a free-standing (100) film of 7 cation layers cut from antipolar orthorhombic (Pbca) HfO2, indexed on a 10.0 × 5.2 × 5.0 Å cell, bare / r2SCAN+rVV10 (remark: not checked against measurements) / surface energy (mean of both faces) 2.46 J/m2 / energy relative to the bulk monoclinic (P21/c) phase 599.9 meV per cation / energy of the crystal that it was cut from relative to the bulk monoclinic (P21/c) phase 24.0 meV per cation / magnitude of the difference between its faces' vacuum levels 0.21 eV
substrate-free Hf0.5Zr0.5O2 film 12 cation layers thick, cut parallel to the (101) plane of the monoclinic P21/c crystal, Hf and Zr in alternate planes, bare / r2SCAN+rVV10 (remark: not checked against measurements) / surface energy (mean of both faces) 2.01 J/m2 / energy relative to the bulk monoclinic (P21/c) phase 431.2 meV per cation / magnitude of the difference between its faces' vacuum levels 0.01 eV
substrate-free ZrO2 film with a thickness of 10 cation layers, cut parallel to the (111) plane of the polar Pca21 crystal, polar axis c, with 1 × (OH⁻ added on the positive face and H⁺ added on the negative face) per 46 Å² cell / r2SCAN on r2SCAN+rVV10 geometries (remark: not checked against measurements) / surface energy (mean of both faces, relative to the crystal and free H2O at 0 K) 0.96 J/m2 / energy relative to the bulk monoclinic (P21/c) phase and free H2O at 0 K 187.7 meV per cation / energy of the crystal that it was cut from relative to the bulk monoclinic (P21/c) phase 50.0 meV per cation / energy change from the bare film (per pair of charges put on the faces, taking up H2O, negative if favorable) -2.992 eV
wurtzite GaN (10-10) slab model (space group P63mc, 6 cation layers, no substrate), 2×1 cell, with 3 HF taken up on each face per 33 Å² cell / PBEsol on r2SCAN+rVV10 geometries (remark: not checked against measurements) / surface energy (mean of both faces, relative to the crystal and free HF at 0 K) -0.95 J/m2 / energy relative to the bulk wurtzite (P63mc) phase and free HF at 0 K -164.2 meV per cation / energy change from the bare film (per HF taken up, negative if favorable) -1.874 eV